trigonal BaTaNbS₆ in P3, trigonal / r²SCAN+rVV10 / calculated electronic band gap: 1.3 eV
Ca5PtAg2 in Pbam / r²SCAN / color coordinate L*: 84 / CIE 1976 a* coordinate: 1 / colour coordinate b*: 9 / chroma (C*_ab): 9
Sc2FePtC in P4/mmm / r²SCAN / single-crystal elastic constant C11: 265 GPa / single-crystal elastic constant C12: 69.3 GPa / single-crystal elastic constant C13: 62.0 GPa / single-crystal elastic constant C33: 345 GPa / single-crystal elastic constant C44: 51.1 GPa / single-crystal elastic constant C66: 57.0 GPa
monoclinic BaAu₂As₂ in P2₁/m, monoclinic / r²SCAN / absorptive part of the interband relative permittivity at 0.5 eV: 45 / absorptive part of the interband relative permittivity at 0.75 eV: 37 / absorptive part of the interband relative permittivity at 1 eV: 25 / absorptive part of the interband relative permittivity at 1.25 eV: 15 / absorptive part of the interband relative permittivity at 1.5 eV: 10 / absorptive part of the interband relative permittivity at 2 eV: 13
MgZrRh in P4/nmm / r²SCAN / size of the Zr NMR quadrupolar coupling C_Q: 16.2 MHz / highest Zr NQR frequency: 4.86 MHz / EFG tensor eigenvalue V_zz for Rh: -5.16 ×10²¹ V/m² / EFG asymmetry (Rh): 0.00
monoclinic Rb₃GdBr₆ in C2, monoclinic / r²SCAN+rVV10 / shortest Gd–Br distance: 2.83 Å / shortest Rb–Br distance: 3.37 Å
tetragonal CaPdPtGa₂ in I4̄m2, tetragonal / r²SCAN / absorptive part of the interband relative permittivity at 0.5 eV: 90 / absorptive part of the interband relative permittivity at 0.75 eV: 65 / absorptive part of the interband relative permittivity at 1 eV: 38 / absorptive part of the interband relative permittivity at 1.25 eV: 28 / absorptive part of the interband relative permittivity at 1.5 eV: 21 / absorptive part of the interband relative permittivity at 2 eV: 12
orthorhombic Sc₃Ag₄Zn₄ in Immm, orthorhombic / r²SCAN / ΔE_f: -0.2 eV atom⁻¹
SrFe2AsP in I4mm / HSE06 / calculated smallest direct gap: 0.57 eV
orthorhombic Sr₃Au₄Bi₄ in Immm, orthorhombic / r²SCAN+rVV10 / Sr 4d partial density of states at the Fermi level per eV per Sr atom: 0.17 / Au 5d partial density of states at the Fermi level per eV per Au atom: 0.063 / Bi 6s partial density of states at the Fermi level per eV per Bi atom: 0.026 / Bi 6p partial density of states at the Fermi level per eV per Bi atom: 0.34
tetragonal Sr₃PbTe₄ in P4/mmm, tetragonal / r²SCAN shifted to the HSE06 gap + SOC / long-wavelength index of refraction: 3.03 / high-frequency dielectric constant: 9.15 / refractive index at 589 nm: 3.59 / static electronic birefringence: 0.466 / optical birefringence at 589 nm: 0.765 / photon energy hν at the 1 per micron onset of direct absorption: 1.15 eV
trigonal CsRbNpBr₆ in P3̄1c, trigonal / r²SCAN+U / occupied Np 5f band centre relative to the VBM: -1.02 eV / electron occupation of the 4p subshell per bromine atom: 5.4 / occupied Br 4p band centre relative to the VBM: -1.20 eV
cubic LiMgAs in F4̄3m, cubic / r²SCAN / electron density-of-states effective mass: 0.68 m_e / effective density of states in the conduction band at 300 K: 1.4e+19 cm^-3 / energy separation to the next conduction band: 1.87 eV / effective mass (holes): 0.63 m_e / hole DOS effective mass: 2.5 m_e / effective density of states for holes at T = 300 K: 9.8e+19 cm^-3
Ba2Tb2Cu2Ti2O11 in P4/mmm / r²SCAN+U / electron occupation of the 5p subshell per barium atom: 5.9 / occupied Ba 5p band centre relative to the VBM: -11.22 eV / electron occupation of the 5d subshell per terbium atom: 1.2 / occupied Tb 5d band centre relative to the VBM: -3.28 eV / electron occupation of the 3d subshell per copper atom: 9.2 / occupied Cu 3d band centre relative to the VBM: -3.68 eV
Sc2FeRh in P4/mmm / r²SCAN / color coordinate L*: 76 / CIE 1976 a* coordinate: -4 / colour coordinate b*: 6 / chroma (C*_ab): 7
triclinic NaReH₂Cl₈ in P1̄, triclinic / r²SCAN+rVV10 / shortest H–Cl distance: 1.30 Å / shortest Re–Cl distance: 2.30 Å / shortest Na–Cl distance: 2.75 Å
Sc3In3TiSe8 in R-3m / r²SCAN+rVV10 / ρλ product along the least favorable axis: 207 ×10⁻¹⁶ Ω m²
trigonal Ta₃SBr₆Cl in P3m1, trigonal / r²SCAN+rVV10 shifted to the HSE06 gap / calculated excess of the optical onset over the energy gap: 0.00 eV / photon energy hν at the 10 per micron onset of direct absorption: 1.84 eV / direct contribution to the absorption coefficient at 589 nm: 5.9 per μm / theoretical maximum power conversion efficiency of a 0.5 μm thick solar cell from direct absorption: 30.0 %
triclinic C₃₀H₂₀Cd₃N₁₄S₁₂ in P1̄, triclinic / r²SCAN+rVV10 / elastic shear modulus: 6.3 GPa / Young's modulus: 16.5 GPa / Poisson's ratio ν: 0.30 / density: 2.02 g/cm3 / K: 13.5 GPa / universal elastic anisotropy (A_U): 1.6
C15H20ClNO3 in P-1 / r²SCAN+rVV10 shifted to the HSE06 gap / long-wavelength index of refraction: 1.72 / high-frequency dielectric constant: 2.95 / refractive index at 589 nm: 1.75 / static electronic birefringence: 0.212 / optical birefringence at 589 nm: 0.242 / Abbe's number: 29
orthorhombic LaCoB₃O₇ in Cmme, orthorhombic / r²SCAN+U / slope of E_g versus pressure: -8.6 meV/GPa / calculated slope of E_g versus the natural logarithm of volume: 1.75 eV / calculated logarithmic volume derivative of the minimum direct bandgap: 1.75 eV / logarithmic volume derivative of the magnetic moment: 0.02 / K: 203 GPa
Ag3Sc3ZrS8 in R-3m / r²SCAN shifted to the HSE06 gap / long-wavelength index of refraction: 2.70 / high-frequency dielectric constant: 7.28 / refractive index at 589 nm: 2.98 / static electronic birefringence: 0.121 / optical birefringence at 589 nm: 0.199 / photon energy hν at the 1 per micron onset of direct absorption: 2.51 eV
monoclinic RbY(NH₂)₄ in C2/c, monoclinic / r²SCAN / electron occupation of the 4p subshell per rubidium atom: 6.0 / occupied Rb 4p band centre relative to the VBM: -10.00 eV / electron occupation of the 4d subshell per yttrium atom: 1.2 / occupied Y 4d band centre relative to the VBM: -2.16 eV / electron occupation of the 2p subshell per nitrogen atom: 4.4 / occupied N 2p band centre relative to the VBM: -2.62 eV
ZrCo3Al2 in P4/mmm / r²SCAN / D(E_F): 0.38 per eV per atom